Relaxed structures from a DFT study of a neutral Te atom on As's site in clean InAs(110)

They can include metastable forms and reference structures, such as a clean host or a free molecule. Learned potentials proposed many of the starting structures, and made any amorphous part.

A slab (As53H12In54Te, net moment 1 μB), relaxed in r2SCAN+rVV10 with the first 24 atoms held:
120
Lattice="12.9031 0 0 0 12.1652 0 0 0 32.5" pbc="T T F"
H 0 1.01 6
H 4.301 1.01 6
H 8.602 1.01 6
H 0 7.093 6
H 4.301 7.093 6
H 8.602 7.093 6
H 2.151 3.679 6.18
H 6.452 3.679 6.18
H 10.753 3.679 6.18
H 2.151 9.761 6.18
H 6.452 9.761 6.18
H 10.753 9.761 6.18
In 0 0 7.429
In 4.301 0 7.429
In 8.602 0 7.429
As 2.151 4.562 7.429
As 6.452 4.562 7.429
As 10.753 4.562 7.429
In 0 6.083 7.429
In 4.301 6.083 7.429
In 8.602 6.083 7.429
As 2.151 10.645 7.429
As 6.452 10.645 7.429
As 10.753 10.645 7.429
In 2.15 2.937 9.52
In 6.452 2.938 9.521
In 10.753 2.938 9.521
In 2.151 9.02 9.521
In 6.452 9.02 9.52
In 10.752 9.02 9.52
As 0 1.416 9.616
As 4.301 1.416 9.617
As 8.602 1.417 9.616
As 0 7.499 9.616
As 4.301 7.499 9.616
As 8.602 7.498 9.617
As 2.151 4.446 11.692
As 6.451 4.445 11.694
As 10.753 4.446 11.694
In 0 5.965 11.745
In 4.301 5.965 11.745
In 8.602 5.965 11.748
As 2.15 10.528 11.694
As 6.452 10.528 11.692
As 10.752 10.528 11.693
In -0.001 12.047 11.746
In 4.301 12.047 11.747
In 8.602 12.048 11.745
As 0 1.412 13.879
As 4.301 1.412 13.881
As 8.602 1.414 13.879
In 2.15 2.932 13.854
In 6.451 2.933 13.858
In 10.753 2.933 13.857
As 0.001 7.497 13.878
As 4.301 7.496 13.878
As 8.601 7.494 13.883
In 2.152 9.017 13.858
In 6.451 9.016 13.855
In 10.751 9.014 13.855
As 2.152 4.447 16.015
As 6.448 4.444 16.022
As 10.754 4.447 16.021
In 0.001 5.968 16.016
In 4.302 5.972 16.021
In 8.6 5.963 16.022
As 2.15 10.528 16.023
As 6.452 10.529 16.017
As 10.752 10.528 16.017
In 0 12.049 16.018
In 4.301 12.049 16.021
In 8.602 12.05 16.017
As -0.001 1.413 18.159
As 4.301 1.416 18.161
As 8.604 1.419 18.153
In 2.149 2.935 18.178
In 6.452 2.937 18.192
In 10.754 2.939 18.188
As 0.002 7.505 18.152
As 4.301 7.492 18.164
As 8.598 7.495 18.16
In 2.16 9.022 18.194
In 6.447 9.017 18.182
In 10.746 9.016 18.181
As 2.154 4.458 20.335
In 4.321 5.979 20.319
In 8.599 5.978 20.302
In 12.889 5.967 20.275
As 6.464 10.518 20.347
As 10.739 10.512 20.349
In 4.312 12.045 20.289
In 12.895 12.034 20.283
In 8.601 12.067 20.291
As 6.455 4.436 20.36
As 10.746 4.432 20.364
As 2.153 10.515 20.368
As 8.56 1.442 22.447
As 12.882 1.408 22.443
In 2.161 2.878 22.449
As 0.017 7.553 22.407
As 4.335 1.419 22.456
As 4.318 7.461 22.483
As 8.59 7.502 22.47
In 10.729 2.936 22.574
In 6.425 3.038 22.623
In 2.222 9.036 22.593
In 6.421 9.036 22.56
In 10.734 9.044 22.573
In 12.702 5.628 24.108
In 8.597 11.627 24.139
In 8.574 5.526 24.179
In 0.006 11.6 24.151
In 4.309 11.613 24.171
In 4.555 6.065 24.752
As 10.716 4.222 24.908
Te 2.152 4.32 24.891
As 2.156 10.333 24.906
As 6.46 10.326 24.885
As 10.746 10.338 24.886
As 6.481 4.23 24.963

A slab (As53H12In54Te, net moment 1 μB), relaxed in r2SCAN+rVV10 with the first 24 atoms held:
120
Lattice="12.9031 0 0 0 12.1652 0 0 0 32.5" pbc="T T F"
H 0 1.01 6
H 4.301 1.01 6
H 8.602 1.01 6
H 0 7.093 6
H 4.301 7.093 6
H 8.602 7.093 6
H 2.151 3.679 6.18
H 6.452 3.679 6.18
H 10.753 3.679 6.18
H 2.151 9.761 6.18
H 6.452 9.761 6.18
H 10.753 9.761 6.18
In 0 0 7.429
In 4.301 0 7.429
In 8.602 0 7.429
As 2.151 4.562 7.429
As 6.452 4.562 7.429
As 10.753 4.562 7.429
In 0 6.083 7.429
In 4.301 6.083 7.429
In 8.602 6.083 7.429
As 2.151 10.645 7.429
As 6.452 10.645 7.429
As 10.753 10.645 7.429
In 2.15 2.937 9.52
In 6.452 2.937 9.52
In 10.753 2.939 9.521
In 2.15 9.021 9.52
In 6.452 9.021 9.52
In 10.753 9.02 9.52
As -0.001 1.417 9.616
As 4.301 1.417 9.617
As 8.603 1.417 9.616
As 0 7.499 9.617
As 4.301 7.501 9.614
As 8.602 7.499 9.617
As 2.151 4.444 11.695
As 6.452 4.444 11.695
As 10.753 4.447 11.694
In 0.001 5.965 11.747
In 4.301 5.963 11.739
In 8.601 5.965 11.747
As 2.15 10.53 11.693
As 6.452 10.53 11.693
As 10.753 10.527 11.695
In -0.001 12.048 11.745
In 4.301 12.049 11.747
In 8.603 12.048 11.745
As -0.001 1.414 13.878
As 4.301 1.414 13.882
As 8.603 1.414 13.878
In 2.15 2.933 13.859
In 6.452 2.934 13.859
In 10.753 2.935 13.858
As 0.002 7.495 13.883
As 4.301 7.498 13.868
As 8.6 7.494 13.882
In 2.15 9.018 13.856
In 6.452 9.018 13.856
In 10.753 9.012 13.856
As 2.151 4.442 16.026
As 6.452 4.442 16.027
As 10.753 4.448 16.021
In 0.002 5.966 16.022
In 4.301 5.965 16
In 8.6 5.966 16.023
As 2.15 10.532 16.019
As 6.453 10.532 16.019
As 10.753 10.523 16.019
In 8.607 12.049 16.015
In 12.898 12.049 16.015
In 4.301 12.052 16.023
As 4.301 7.511 18.129
As 4.301 1.423 18.159
As 8.618 1.41 18.156
As 12.888 1.41 18.155
In 2.134 2.925 18.194
In 6.468 2.925 18.194
In 10.752 2.955 18.199
As 8.607 7.498 18.162
As 12.898 7.498 18.162
In 2.14 9.019 18.183
In 6.462 9.019 18.183
In 10.753 9.026 18.195
In 4.301 5.856 20.151
In 8.61 5.986 20.308
In 12.895 5.986 20.308
As 2.147 10.539 20.337
As 6.455 10.539 20.337
In 4.301 12.078 20.303
In 8.623 12.062 20.3
In 12.882 12.062 20.3
As 2.122 4.418 20.369
As 6.48 4.418 20.368
As 10.753 4.442 20.375
As 10.753 10.497 20.378
As 0.02 1.461 22.43
As 8.582 1.461 22.43
As 4.301 1.453 22.453
As 8.61 7.487 22.495
As 12.895 7.486 22.495
In 2.18 3.012 22.645
In 6.421 3.012 22.645
In 10.753 2.956 22.6
Te 4.301 7.392 22.557
In 10.752 9.033 22.619
In 2.042 9.137 22.581
In 6.559 9.137 22.581
In 0.019 5.507 24.227
In 8.584 5.507 24.227
In 4.301 11.65 24.159
In 8.619 11.682 24.155
In 12.886 11.682 24.155
As 10.753 4.244 24.912
As 2.136 10.382 24.904
As 6.466 10.382 24.904
As 10.752 10.377 24.91
As 2.088 4.162 24.991
As 6.514 4.162 24.99
In 4.302 5.682 25.025

A slab (As53H12In54Te), relaxed in r2SCAN+rVV10 with the first 24 atoms held:
120
Lattice="12.9031 0 0 0 12.1652 0 0 0 32.5" pbc="T T F"
H 0 1.01 6
H 4.301 1.01 6
H 8.602 1.01 6
H 0 7.093 6
H 4.301 7.093 6
H 8.602 7.093 6
H 2.151 3.679 6.18
H 6.452 3.679 6.18
H 10.753 3.679 6.18
H 2.151 9.761 6.18
H 6.452 9.761 6.18
H 10.753 9.761 6.18
In 0 0 7.429
In 4.301 0 7.429
In 8.602 0 7.429
As 2.151 4.562 7.429
As 6.452 4.562 7.429
As 10.753 4.562 7.429
In 0 6.083 7.429
In 4.301 6.083 7.429
In 8.602 6.083 7.429
As 2.151 10.645 7.429
As 6.452 10.645 7.429
As 10.753 10.645 7.429
In 2.151 2.934 9.516
In 6.451 2.936 9.52
In 10.753 2.936 9.52
In 2.151 9.021 9.522
In 6.452 9.02 9.52
In 10.752 9.02 9.52
As 0 1.414 9.619
As 4.301 1.414 9.619
As 8.602 1.415 9.618
As 0 7.5 9.617
As 4.301 7.5 9.617
As 8.602 7.498 9.619
As 2.15 4.447 11.687
As 6.45 4.445 11.696
As 10.754 4.444 11.696
In -0.001 5.966 11.747
In 4.302 5.966 11.747
In 8.602 5.96 11.746
As 2.151 10.526 11.701
As 6.452 10.525 11.698
As 10.752 10.526 11.697
In -0.001 12.044 11.749
In 4.302 12.044 11.749
In 8.602 12.045 11.748
In 2.151 2.924 13.836
As 4.304 1.408 13.89
As 8.602 1.412 13.885
As 12.901 1.407 13.891
In 6.452 2.931 13.856
In 10.752 2.93 13.856
As 0 7.493 13.888
As 4.301 7.492 13.889
As 8.602 7.487 13.886
In 2.15 9.013 13.863
In 6.455 9.01 13.857
In 10.749 9.01 13.857
As 6.461 4.439 16.032
As 10.744 4.439 16.032
As 2.15 4.459 15.997
In 4.319 5.962 16.025
In 8.603 5.975 16.034
In 12.884 5.962 16.024
As 2.151 10.525 16.035
As 6.466 10.519 16.028
As 10.738 10.52 16.028
In 4.314 12.029 16.019
In 12.89 12.029 16.019
In 8.602 12.061 16.03
In 2.151 2.805 18.023
As 4.335 1.38 18.182
As 8.602 1.405 18.193
As 12.869 1.381 18.182
In 6.463 2.942 18.199
In 10.741 2.941 18.199
As 4.305 7.518 18.157
As 8.603 7.492 18.189
As 12.898 7.518 18.157
In 2.15 9.038 18.215
In 6.465 9.037 18.209
In 10.74 9.039 18.209
In 8.602 5.965 20.324
In 4.486 6.099 20.333
In 12.717 6.1 20.334
In 0.002 12.043 20.337
In 4.299 12.042 20.338
In 8.601 12.056 20.34
Te 2.15 4.401 20.431
As 6.476 4.399 20.409
As 10.728 4.398 20.409
As 2.151 10.514 20.402
As 6.453 10.512 20.404
As 10.751 10.514 20.405
As 4.332 1.396 22.526
As 8.602 1.423 22.511
As 12.871 1.397 22.526
As 4.307 7.531 22.534
As 8.602 7.507 22.484
As 12.896 7.531 22.536
In 2.149 9.058 22.63
In 6.469 9.057 22.642
In 10.736 9.058 22.642
In 6.461 2.963 22.67
In 10.743 2.966 22.672
In 2.15 2.795 22.915
In 4.317 5.565 24.248
In 8.602 5.562 24.214
In 4.324 11.595 24.248
In 8.601 11.633 24.238
In 12.88 11.596 24.247
In 12.885 5.571 24.258
As 2.15 4.333 25.044
As 6.459 4.274 24.975
As 10.744 4.274 24.977
As 2.15 10.33 24.958
As 6.471 10.314 24.979
As 10.733 10.317 24.978

A slab (As53H12In54Te, net moment 1 μB), relaxed in r2SCAN+rVV10 with the first 24 atoms held:
120
Lattice="12.9031 0 0 0 12.1652 0 0 0 32.5" pbc="T T F"
H 0 1.01 6
H 4.301 1.01 6
H 8.602 1.01 6
H 0 7.093 6
H 4.301 7.093 6
H 8.602 7.093 6
H 2.151 3.679 6.18
H 6.452 3.679 6.18
H 10.753 3.679 6.18
H 2.151 9.761 6.18
H 6.452 9.761 6.18
H 10.753 9.761 6.18
In 0 0 7.429
In 4.301 0 7.429
In 8.602 0 7.429
As 2.151 4.562 7.429
As 6.452 4.562 7.429
As 10.753 4.562 7.429
In 0 6.083 7.429
In 4.301 6.083 7.429
In 8.602 6.083 7.429
As 2.151 10.645 7.429
As 6.452 10.645 7.429
As 10.753 10.645 7.429
In 2.151 2.935 9.516
In 6.451 2.937 9.52
In 10.752 2.936 9.52
In 2.151 9.022 9.522
In 6.452 9.02 9.52
In 10.752 9.021 9.52
As 0 1.415 9.618
As 4.302 1.415 9.617
As 8.601 1.416 9.617
As 0 7.502 9.613
As 4.301 7.5 9.617
As 8.602 7.498 9.618
As 2.15 4.449 11.684
As 6.45 4.447 11.693
As 10.754 4.444 11.694
In 4.301 5.968 11.749
In 8.603 5.962 11.747
In 12.901 5.968 11.742
As 2.151 10.527 11.698
As 6.452 10.525 11.695
As 10.752 10.528 11.694
In 0 12.046 11.749
In 4.302 12.046 11.748
In 8.601 12.047 11.747
In 2.151 2.93 13.837
As 0 1.411 13.886
As 4.303 1.412 13.883
As 8.6 1.417 13.877
In 6.451 2.937 13.855
In 10.752 2.932 13.857
As -0.001 7.495 13.876
As 4.3 7.494 13.888
As 8.603 7.489 13.883
In 2.149 9.015 13.862
In 6.455 9.011 13.857
In 10.749 9.014 13.856
As 6.461 4.446 16.024
As 10.745 4.44 16.025
As 2.148 4.462 15.992
In 4.317 5.965 16.028
In 8.606 5.98 16.037
In 12.883 5.969 16.018
As 2.153 10.529 16.026
As 6.465 10.523 16.019
As 10.736 10.529 16.016
In 4.314 12.036 16.015
In 12.892 12.033 16.019
In 8.599 12.067 16.024
In 2.152 2.816 18.033
As 12.895 7.52 18.138
As 4.335 1.385 18.169
As 8.599 1.41 18.178
As 12.87 1.389 18.171
In 10.739 2.948 18.204
In 6.461 2.95 18.198
As 4.304 7.522 18.15
As 8.609 7.497 18.183
In 2.142 9.038 18.209
In 6.468 9.035 18.2
In 10.746 9.047 18.202
In 8.603 5.969 20.327
In 4.477 6.098 20.332
In 12.712 6.127 20.348
In 0.004 12.049 20.331
In 4.301 12.036 20.326
In 8.598 12.051 20.325
Te 2.14 4.416 20.411
As 6.474 4.404 20.396
As 10.733 4.41 20.394
As 2.149 10.512 20.384
As 6.454 10.501 20.386
As 10.752 10.517 20.389
As 4.303 1.408 22.481
As 8.634 1.442 22.462
As 12.872 1.415 22.501
As 4.292 7.518 22.529
As 8.615 7.495 22.487
As 12.892 7.459 22.575
In 2.103 9.022 22.604
In 6.467 9.025 22.626
In 10.777 9.025 22.62
In 6.461 2.929 22.65
In 10.775 3.025 22.693
In 2.126 2.845 22.933
In 4.291 5.503 24.219
In 8.625 5.519 24.212
In 4.315 11.586 24.179
In 8.602 11.634 24.166
In 12.88 11.588 24.201
In 12.874 5.844 24.724
As 6.458 4.256 24.932
As 2.149 10.325 24.915
As 6.471 10.329 24.931
As 10.725 10.323 24.933
As 10.743 4.254 24.994
As 2.15 4.314 25.065

A slab (As53H12In54Te, net moment 1 μB), relaxed in r2SCAN+rVV10 with the first 24 atoms held:
120
Lattice="12.9031 0 0 0 12.1652 0 0 0 32.5" pbc="T T F"
H 0 1.01 6
H 4.301 1.01 6
H 8.602 1.01 6
H 0 7.093 6
H 4.301 7.093 6
H 8.602 7.093 6
H 2.151 3.679 6.18
H 6.452 3.679 6.18
H 10.753 3.679 6.18
H 2.151 9.761 6.18
H 6.452 9.761 6.18
H 10.753 9.761 6.18
In 0 0 7.429
In 4.301 0 7.429
In 8.602 0 7.429
As 2.151 4.562 7.429
As 6.452 4.562 7.429
As 10.753 4.562 7.429
In 0 6.083 7.429
In 4.301 6.083 7.429
In 8.602 6.083 7.429
As 2.151 10.645 7.429
As 6.452 10.645 7.429
As 10.753 10.645 7.429
In 2.15 2.937 9.522
In 6.452 2.937 9.522
In 10.753 2.938 9.522
In 2.148 9.024 9.523
In 6.454 9.024 9.523
In 10.753 9.018 9.52
As 0 1.416 9.617
As 4.301 1.415 9.619
As 8.602 1.416 9.617
As 0.001 7.499 9.617
As 4.301 7.506 9.607
As 8.601 7.499 9.617
As 2.151 4.443 11.699
As 6.451 4.443 11.699
As 10.753 4.451 11.693
In 0.002 5.965 11.746
In 4.301 5.964 11.723
In 8.6 5.965 11.746
As 2.149 10.529 11.699
As 6.453 10.529 11.699
As 10.753 10.52 11.695
In 8.608 12.046 11.746
In 12.897 12.045 11.746
In 4.301 12.047 11.753
As 4.301 7.511 13.849
As 4.301 1.41 13.889
As 8.619 1.413 13.877
As 12.886 1.413 13.877
In 2.138 2.916 13.856
In 6.464 2.916 13.855
In 10.753 2.955 13.865
As 8.61 7.492 13.885
As 12.895 7.492 13.885
In 2.133 9.015 13.862
In 6.469 9.015 13.862
In 10.753 9.028 13.872
In 4.301 5.838 15.854
As 2.119 4.409 16.035
As 6.483 4.409 16.035
As 10.753 4.444 16.045
In 8.607 5.974 16.029
In 12.898 5.974 16.029
As 10.753 10.524 16.044
As 2.138 10.56 16.006
As 6.464 10.56 16.006
In 4.301 12.069 16.048
In 8.624 12.079 16.036
In 12.881 12.079 16.036
As 4.301 1.417 18.189
As 8.609 1.414 18.192
As 12.896 1.414 18.192
In 2.148 2.93 18.242
In 6.454 2.93 18.242
In 10.753 2.951 18.236
Te 4.301 7.489 18.184
As 8.62 7.471 18.191
As 12.885 7.471 18.191
In 10.753 9.018 18.223
In 1.974 9.165 18.223
In 6.628 9.165 18.224
In 4.301 12.074 20.341
As 2.12 4.401 20.422
As 6.482 4.401 20.422
As 10.753 4.432 20.408
In 8.606 5.973 20.366
In 12.899 5.973 20.366
As 2.143 10.541 20.431
As 6.459 10.542 20.431
As 10.753 10.496 20.394
In 8.626 12.068 20.352
In 12.88 12.068 20.352
In 4.301 5.846 20.58
As 0.008 1.434 22.494
As 4.301 1.446 22.492
As 8.594 1.434 22.494
As 0.005 7.493 22.518
As 8.597 7.493 22.518
As 4.301 7.46 22.615
In 2.171 9.003 22.639
In 6.431 9.003 22.639
In 10.753 9.017 22.632
In 10.753 2.945 22.652
In 2.16 2.987 22.704
In 6.442 2.987 22.704
In 0.023 5.503 24.238
In 8.579 5.503 24.238
In 4.301 11.621 24.184
In 8.61 11.611 24.182
In 12.895 11.611 24.182
In 4.301 5.803 24.73
As 10.753 4.255 24.947
As 2.149 10.342 24.925
As 6.453 10.342 24.925
As 10.753 10.323 24.936
As 2.151 4.245 24.997
As 6.451 4.245 24.997

A slab (As53H12In54Te), relaxed in r2SCAN+rVV10 with the first 24 atoms held:
120
Lattice="12.9031 0 0 0 12.1652 0 0 0 32.5" pbc="T T F"
H 0 1.01 6
H 4.301 1.01 6
H 8.602 1.01 6
H 0 7.093 6
H 4.301 7.093 6
H 8.602 7.093 6
H 2.151 3.679 6.18
H 6.452 3.679 6.18
H 10.753 3.679 6.18
H 2.151 9.761 6.18
H 6.452 9.761 6.18
H 10.753 9.761 6.18
In 0 0 7.429
In 4.301 0 7.429
In 8.602 0 7.429
As 2.151 4.562 7.429
As 6.452 4.562 7.429
As 10.753 4.562 7.429
In 0 6.083 7.429
In 4.301 6.083 7.429
In 8.602 6.083 7.429
As 2.151 10.645 7.429
As 6.452 10.645 7.429
As 10.753 10.645 7.429
In 2.139 2.923 9.514
In 6.463 2.923 9.514
In 10.753 2.95 9.529
In 2.128 9.023 9.525
In 6.474 9.022 9.525
In 10.753 9.034 9.532
As 4.301 1.415 9.622
As 8.614 1.413 9.618
As 12.891 1.413 9.618
As 4.301 7.522 9.605
As 8.611 7.496 9.621
As 12.894 7.496 9.621
In 4.301 5.826 11.585
As 2.113 4.409 11.711
As 6.489 4.409 11.711
As 10.753 4.439 11.72
As 10.753 10.523 11.721
As 2.142 10.556 11.687
As 6.46 10.556 11.687
In 8.613 5.973 11.757
In 12.892 5.973 11.757
In 4.301 12.068 11.772
In 8.621 12.071 11.767
In 12.884 12.071 11.767
As 4.301 1.407 13.92
As 8.609 1.408 13.923
As 12.896 1.408 13.923
In 2.149 2.919 13.903
In 6.453 2.918 13.902
In 10.752 2.942 13.903
Te 4.301 7.483 13.926
As 8.627 7.467 13.922
As 12.878 7.468 13.921
In 10.752 9.025 13.903
In 1.963 9.161 13.901
In 6.64 9.161 13.9
As 2.114 4.407 16.087
As 6.488 4.407 16.087
As 10.752 4.438 16.078
In 8.612 5.972 16.1
In 12.893 5.973 16.1
As 10.753 10.522 16.077
As 2.142 10.551 16.111
As 6.46 10.551 16.11
In 4.301 12.066 16.078
In 8.62 12.07 16.09
In 12.885 12.07 16.09
In 4.301 5.82 16.283
As 4.301 1.413 18.228
As 8.617 1.41 18.241
As 12.889 1.411 18.241
As 8.612 7.494 18.235
As 12.893 7.493 18.235
In 2.138 2.919 18.286
In 6.464 2.918 18.285
In 10.752 2.952 18.274
As 4.301 7.513 18.267
In 2.131 9.016 18.277
In 6.47 9.017 18.276
In 10.753 9.032 18.267
As 2.15 4.432 20.443
As 6.452 4.433 20.44
As 10.753 4.436 20.447
In -0.001 5.968 20.379
In 4.301 5.968 20.402
In 8.603 5.968 20.38
As 2.15 10.513 20.442
As 6.452 10.513 20.44
As 10.753 10.508 20.446
In 4.301 12.047 20.367
In 8.607 12.045 20.378
In 12.899 12.046 20.378
As 0 1.43 22.529
As 4.301 1.429 22.52
As 8.604 1.43 22.526
As 0.001 7.508 22.535
As 8.601 7.511 22.535
As 4.301 7.513 22.55
In 2.151 2.957 22.675
In 6.452 2.957 22.672
In 10.753 2.958 22.676
In 2.148 9.04 22.676
In 6.453 9.041 22.676
In 10.754 9.034 22.678
In 0.001 5.542 24.249
In 8.603 5.544 24.25
In -0.001 11.63 24.243
In 4.302 11.633 24.24
In 8.603 11.631 24.242
In 4.301 5.539 24.258
As 2.149 4.256 24.988
As 6.454 4.256 24.984
As 10.752 4.261 24.988
As 10.752 10.348 24.982
As 2.152 10.352 24.981
As 6.451 10.35 24.982
